When W3MoSe2S6 (P-6m2) is calculated with r2SCAN+rVV10 and r2SCAN, the frequency of the most intense Raman mode is 351 cm⁻¹, the strongest Raman peak area as % of total spectral area is 29, the scattering efficiency of the most intense Raman band is 1300 ×10⁻⁹ per cm per sr, the Raman efficiency summed over all modes is 4600 ×10⁻⁹ per cm per sr and the average high-frequency dielectric constant ε_∞ is 11.29.
We ran r²SCAN on Zn2TeS (Cm) and found that its frequency of the most intense Raman mode is 160 cm⁻¹, its strongest Raman peak area as % of total spectral area is 26, its scattering efficiency of the most intense Raman band is 210 ×10⁻⁹ per cm per sr, its Raman efficiency summed over all modes is 800 ×10⁻⁹ per cm per sr and its average high-frequency dielectric constant ε_∞ is 6.77.
We ran r²SCAN on Cu2InBSe4 (I-4, No. 82) and found that its frequency of the most intense Raman mode is 191 cm⁻¹, its strongest Raman peak area as % of total spectral area is 47, its scattering efficiency of the most intense Raman band is 8900 ×10⁻⁹ per cm per sr, its Raman efficiency summed over all modes is 19000 ×10⁻⁹ per cm per sr and its average high-frequency dielectric constant ε_∞ is 9.33.
We ran r²SCAN on BiTa7O19 (P6_322, No. 182) and found that its frequency of the most intense Raman mode is 62 cm⁻¹, its strongest Raman peak area as % of total spectral area is 20, its scattering efficiency of the most intense Raman band is 420 ×10⁻⁹ per cm per sr, its Raman efficiency summed over all modes is 2100 ×10⁻⁹ per cm per sr and its average high-frequency dielectric constant ε_∞ is 5.45.
When Sb2O3 (Pccn) is calculated with r²SCAN, the frequency of the most intense Raman mode is 302 cm⁻¹, the strongest Raman peak area as % of total spectral area is 37, the scattering efficiency of the most intense Raman band is 900 ×10⁻⁹ per cm per sr, the Raman efficiency summed over all modes is 2400 ×10⁻⁹ per cm per sr and the average high-frequency dielectric constant ε_∞ is 4.77.
We ran r²SCAN on Ba4B2ON4 (Cmce, No. 64) and found that its frequency of the most intense Raman mode is 194 cm⁻¹, its strongest Raman peak area as % of total spectral area is 29, its scattering efficiency of the most intense Raman band is 190 ×10⁻⁹ per cm per sr, its Raman efficiency summed over all modes is 660 ×10⁻⁹ per cm per sr and its average high-frequency dielectric constant ε_∞ is 4.24.
When Mg3HgTe4 (P-43m, No. 215) is calculated with r2SCAN+rVV10 and r2SCAN, the frequency of the most intense Raman mode is 125 cm⁻¹, the strongest Raman peak area as % of total spectral area is 81, the scattering efficiency of the most intense Raman band is 1600 ×10⁻⁹ per cm per sr, the Raman efficiency summed over all modes is 1900 ×10⁻⁹ per cm per sr and the average high-frequency dielectric constant ε_∞ is 6.29.
We ran r²SCAN on SrP8N14 (Cmcm) and found that its frequency of the most intense Raman mode is 266 cm⁻¹, its strongest Raman peak area as % of total spectral area is 15, its scattering efficiency of the most intense Raman band is 58 ×10⁻⁹ per cm per sr, its Raman efficiency summed over all modes is 380 ×10⁻⁹ per cm per sr and its average high-frequency dielectric constant ε_∞ is 3.89.
When TaTeO5 (P1, No. 1) is calculated with r²SCAN, the frequency of the most intense Raman mode is 799 cm⁻¹, the strongest Raman peak area as % of total spectral area is 16, the scattering efficiency of the most intense Raman band is 450 ×10⁻⁹ per cm per sr, the Raman efficiency summed over all modes is 2900 ×10⁻⁹ per cm per sr and the average high-frequency dielectric constant ε_∞ is 5.14.
We ran r²SCAN on Sr2Sn3O8 (P6_3mc, No. 186) and found that its frequency of the most intense Raman mode is 632 cm⁻¹, its strongest Raman peak area as % of total spectral area is 22, its scattering efficiency of the most intense Raman band is 38 ×10⁻⁹ per cm per sr, its Raman efficiency summed over all modes is 170 ×10⁻⁹ per cm per sr and its average high-frequency dielectric constant ε_∞ is 3.40.
When HgZnS2 (Pmc21) is calculated with r²SCAN, the frequency of the most intense Raman mode is 290 cm⁻¹, the strongest Raman peak area as % of total spectral area is 26, the scattering efficiency of the most intense Raman band is 520 ×10⁻⁹ per cm per sr, the Raman efficiency summed over all modes is 2000 ×10⁻⁹ per cm per sr and the average high-frequency dielectric constant ε_∞ is 6.86.
We ran r²SCAN on silica (I-43m, No. 217) and found that its frequency of the most intense Raman mode is 193 cm⁻¹, its strongest Raman peak area as % of total spectral area is 51, its scattering efficiency of the most intense Raman band is 18 ×10⁻⁹ per cm per sr, its Raman efficiency summed over all modes is 36 ×10⁻⁹ per cm per sr and its average high-frequency dielectric constant ε_∞ is 1.88. When SiO2 (α-quartz, P3121) is measured, the electronic permittivity is 2.4.
We ran r²SCAN on RbLiCrO4 (P31c, No. 159) and found that its frequency of the most intense Raman mode is 929 cm⁻¹, its strongest Raman peak area as % of total spectral area is 31, its scattering efficiency of the most intense Raman band is 140 ×10⁻⁹ per cm per sr, its Raman efficiency summed over all modes is 460 ×10⁻⁹ per cm per sr and its average high-frequency dielectric constant ε_∞ is 2.69.
When In3GaP4 (P-43m, No. 215) is calculated with r²SCAN, the frequency of the most intense Raman mode is 308 cm⁻¹, the strongest Raman peak area as % of total spectral area is 50, the scattering efficiency of the most intense Raman band is 980 ×10⁻⁹ per cm per sr, the Raman efficiency summed over all modes is 2000 ×10⁻⁹ per cm per sr and the average high-frequency dielectric constant ε_∞ is 9.72.
We ran r²SCAN on wurtzite BP (P63mc) and found that its frequency of the most intense Raman mode is 806 cm⁻¹, its strongest Raman peak area as % of total spectral area is 53, its scattering efficiency of the most intense Raman band is 810 ×10⁻⁹ per cm per sr, its Raman efficiency summed over all modes is 1500 ×10⁻⁹ per cm per sr and its average high-frequency dielectric constant ε_∞ is 8.68. In the lab, BP (F-43m) shows an electronic permittivity of 7.8 (300 K).
We ran r2SCAN+rVV10 and r2SCAN on β-GaS (P63/mmc) and found that its frequency of the most intense Raman mode is 189 cm⁻¹, its strongest Raman peak area as % of total spectral area is 60, its scattering efficiency of the most intense Raman band is 1800 ×10⁻⁹ per cm per sr, its Raman efficiency summed over all modes is 3100 ×10⁻⁹ per cm per sr and its average high-frequency dielectric constant ε_∞ is 5.86. In the lab, it shows an electronic permittivity of 6.7 (hexagonal, in the basal plane).